Computed values

Formula & Space group & Case & Functional & Remark & Result \\
\hline
fluorinated monoclinic HfO2(-111), with 18.3 F per nm² & - & reaction Hf(PEt3)2* + 4 F* → Hf vacancy + HfF4(PEt3)2(g) at a top Hf atom (originally bonded to 6 F; already out on the surface, 6.3 Å from its lattice site), in a rebuilt form of the surface, 1.31 nm² cell & r2SCAN+rVV10 & not checked against measurements; crowded by its periodic images; the surface has many rebuilt forms, and lower ones may exist; the surface is metastable, as it has a lower form & energy change on desorption of the etch product 4.34 eV \\
initially clean, siloxane-terminated α-quartz SiO$_{2}$(0001) with 0.7 O/nm² replaced by Cl (2 Cl per O) & - & reaction O(surface) + Cl2(g) → 2 Cl(surface) + 1/2 O2(g), lateral cell area of 1.44 nm² & rev-vdW-DF2//r2SCAN+rVV10 & not checked against measurements; a rebuilt layer, which a real surface needn't reach & mean energy of reaction for building up this coverage from zero 0.52 eV \\
amorphous oxide with a metal composition of In:Ga:Zn = 1:4:1 & - & Ga atom (bonded to 4 O; 2.41 Å from the defect) at interstitial H (charge -1; as a hydroxyl; nearest metals Ga at 2.4 Å, In at 2.4 Å, Ga at 2.5 Å, Zn at 2.6 Å and Ga at 2.7 Å) & HSE06 on r2SCAN geometries & such values missed their lab check; a learned potential made the glass; metals trap two of the electrons, and in HSE06 such forms are almost never as stable as charge +1 & ⁷¹Ga C_Q -17.1 MHz \\
missing sulfur atom with 2 added fluorine atoms near the monolayer-WS$_{2}$/amorphous-HfO$_{2}$ interface & - & defect depth 1.5 Å from interface 1, host monolayer WS$_{2}$ & r2SCAN+rVV10 & one site in one model; includes a wider rearrangement of the stack; the same calculation in HSE06 missed its lab check & (0/-1) charge transition level above the VBM of monolayer WS$_{2}$ 1.25 eV; (-1/-2) charge transition level above the VBM of monolayer WS$_{2}$ 1.69 eV \\
substitutional N on an O site with added H near the amorphous SiO$_{2}$/amorphous InGaZnO$_{4}$ interface & - & z = 3.0 Å into amorphous InGaZnO$_{4}$, with z = 0 at interface 1 & r2SCAN meta-GGA & one site in one model; includes a wider rearrangement of the stack; the passivant doesn't stay bonded at the defect; not checked against measurements & H binding energy at fixed charge state q = +2 (free-atom reference, positive = bound) 4.08 eV \\
reaction Al(N(CH3)2)2(CH3)* → Al(N(CH3)2)(CH3)* + N(CH3)2* on Al-terminated D023-ZrAl3(110) & - & - & RPBE//rev-vdW-DF2 & this method puts whole depositions too far uphill & reaction energy E$_{rxn}$, non-interacting separate adsorbates -0.50 eV \\
bixbyite In2O3 & Ia-3 & N on O's site next to Sn on In's site, charge +1, spin 1/2, on the In site with 6 O at a mean 2.18 Å, about C1 symmetry, nucleus: Sn with 5 O at 2.07 to 2.11 Å and 1 N at 2.12 Å, part of the defect, 2.12 Å from the atom with the most spin & HSE06 hybrid DFT & the isotropic part lacks core polarization & A(¹¹⁹Sn) principal value (smallest in magnitude) 339 MHz; principal ¹¹⁹Sn hyperfine coupling constant of intermediate magnitude 341 MHz; principal ¹¹⁹Sn hyperfine coupling constant of largest magnitude 364 MHz \\
HfO$_{2}$:(Mg,Ta) in the polar Pca2₁ phase, on 3.12% and 6.25% of cation sites respectively & - & unstressed, one Hf$_{29}$Ta$_{2}$MgO$_{64}$ special quasi-random structure, single-domain, long axis labelled 1, positive 3 along the polarization relative to the fluorite parent phase & r2SCAN+rVV10 & not checked against measurements & piezoelectric coefficient e$_{33}$ -1.41 C/m2; piezoelectric coefficient e$_{31}$ -1.72 C/m2; piezoelectric coefficient e$_{32}$ -1.47 C/m2; piezoelectric coefficient e$_{15}$ -0.26 C/m2; piezoelectric coefficient e$_{24}$ 0.63 C/m2 \\